First-principles data

formula & symmetry & case & method & remark & result \\
\hline
amorphous SiO2 with 4.1×10¹⁴ OH/cm² & - & reaction Ru(PhEt)(Et-chd) → Ru(PhEt)* + Et-chd (Ru(PhEt)(Et-chd) = (1-ethyl-1,4-cyclohexadiene)(ethylbenzene)ruthenium) at a full inhibitor layer of acetic acid (bound by AcOH + OH* → C2H3O2* + H2O; 3.4 per nm²), less one molecule per cell,, 1.45 nm² of surface per supercell & rev-vdW-DF2//r2SCAN+rVV10 & not checked against measurements; one patch of a glass that a learned potential made; the separated products may be too high; the slab has a lower form & ΔE_rxn (separated reactants → separated products) 1.15 eV \\
monoclinic hafnium oxide & P21/c, no. 14 & nearest-neighbor Si_Hf–N_O pair, charge +2, spin 1/2, on the O site with 3 Hf at a mean 2.08 Å, about C1 symmetry, nucleus: O with 1 Si at 1.71 Å and 2 Hf at 2.15 to 2.19 Å, 2.38 Å from the atom with the most spin & hybrid DFT (HSE06) & - & p-orbital spin population in the atom's PAW sphere 0.031 electrons \\
clean MgO(100) & - & reaction Mg* + WF6(g) → [1 W in Mg's place, with 4 F adsorbed]* + MgF2(g) at a top Mg atom (originally bonded to 5 O), periodic surface cell, 1.41 nm² in area & ωB97M-V//r2SCAN+rVV10 & not checked against measurements; the new atom lies far from the old one's site & reaction energy ΔE of the surface conversion -0.97 eV \\
Si(110) with top-site H termination (one H per top Si atom) and 4.8 F per nm² substituted for H & - & removal of one surface atom as SiF(g), periodic surface cell, 1.25 nm² in area & r2SCAN+rVV10 & not checked against measurements; an upper bound & energy cost of removal at the easiest site found, with any ligands abstracted from the surface 5.65 eV \\
amorphous InZnO_x (In/Zn = 5/1) & - & O atom (neighbours In at 2.12 Å (which has 6 O), In at 2.15 Å (5 O), In at 2.16 Å (6 O), In at 2.22 Å (6 O)), defect-free, melt-quenched sample 1 & HSE06 ΔSCF on r2SCAN geometries & not checked against measurements; a learned potential made the glass & O 1s core-level binding energy shift relative to the O average in the defect-free film 0.26 eV \\
amorphous phase of In-Ga-Zn-O with 4:2:3 cation stoichiometry & - & In atom (bonded to 6 O; 3.47 Å from the defect) at an O vacancy (charge +2; the missing O was bonded to 3 In; nearest metals In at 2.3 Å, In at 2.4 Å, In at 2.7 Å, Ga at 3.0 Å and Zn at 3.1 Å) & DFT (r2SCAN) & such values missed their lab check, which had only other elements; a learned potential made the glass; includes a lasting rearrangement of the glass & QCC C_Q for In-115 -284 MHz; electric-field-gradient (EFG) asymmetry η 0.61 \\
nickel monoaluminide & Pm-3m, no. 221 & Cu_Ni & optB86b-vdW on r2SCAN geometries & not checked against measurements & heat of solution of copper (references: bulk Cu and bulk Ni) 0.80 eV \\
clean W(110) & - & surface W atom (bonded to 10 W, and to O of the adsorbate; 0.1 Å above the adsorbate-free surface's top heavy atom; one of 2 alike) beside reacted Si(OEt)4 (split into C6H15O3Si (on W) and C2H5O (on W)), coverage = 0.88/nm2 & r2SCAN ΔSCF on r2SCAN+rVV10 geometries & its lab check passed, but had no case like this; other products may be lower & W 4f7/2 XPS peak position on a Fermi-referenced binding-energy scale calibrated with one measured line 31.33 eV; W 4f7/2 binding energy shift relative to the substrate peak -0.06 eV; initial-state W 4f7/2 chemical shift referenced to the substrate signal 0.12 eV; core-hole screening contribution to the W 4f7/2 BE shift relative to the substrate signal -0.18 eV \\